Compound  Symmetry  Theory  Remark  Result
ScSbSe  P4/nmm  PBEsol  without LO-TO splitting  highest zone-center phonon frequency 256 cm⁻¹
Cs3KBeBi2  R3m  HSE06  -  volume 50.7 Å³ per atom